Computed values

BEEF-vdW predicts that the (101) facet of La₃Ta₂N₆ (I4/mmm, #139) (11.9 Å film) has a vacuum work function of 2.84 eV.
PBEsol gives the (001) surface of Ba5As2 (C2/c) (12.9 Å film) a γ_surf of 0.48 J/m^2.
HSE06 predicts that the (0001) surface of Co3Ga2Al2 (R-3m) (19.2 Å film) has a vacuum work function of 4.75 eV.
r2SCAN+SOC predicts that Ta2Mo (P-3m1) has an average DOS within approximately ±0.2 eV of the Fermi level of 0.975 states/eV per atom.
PBEsol+SOC predicts that Mn2CoGa (F-43m) has an average DOS within approximately ±0.4 eV of the Fermi level of 1.085 states/eV per atom, a largest local magnetic moment (spin contribution) of 3.100 μB and a largest orbital moment magnitude on any atom of 0.060 μB.
HISS predicts that the (110) surface of CsCl-type CaPd (Pm-3m) (12.3 Å film) has a vacuum work function of 3.06 eV.
r2SCAN gives MgLa2Ir3Ga4 (P-4m2) a volume per atom of 19.6 A^3/atom.
HSE06 predicts that the (110) facet of YScRuAg (P4mm, #99) (9.3 Å film) has a vacuum work function of 3.64 eV.
PET-MAD-S 1.6 (machine-learned potential) gives ordered Cd₀.₂₅Hg₀.₇₅Sn₀.₅Si₀.₅P₂ (C2, #5) an E_f of -0.07 eV atom⁻¹.
vdW-DF-C09 gives Ru₂RhNi₂Al₅ (P4mm, #99) an average DOS within approximately ±0.2 eV of the Fermi level of 0.458 states/eV per atom.
r2SCAN gives a neutral O vacancy in Nb6O (C2/m) (28-atom cell) an average displacement of first-nearest-neighbor atoms away from the defect site of -0.070 Å and a largest atomic shift in the host crystal of 0.329 Å.
r2SCAN predicts that Sb substituting for Ge in MgYGe (I4/mmm) (1 in 10) has a unit-cell edge length a of 4.203 Å, a c-axis lattice parameter of 15.31 Å, an avg. dopant–NN distance (9 neighbors) of 3.065 Å and a volume change per atom of 1.320 %.